DFT results

NbVN₂(11-20) surface (P3m1), film 6.1 angstroms in thickness / WC / IP 4.06 eV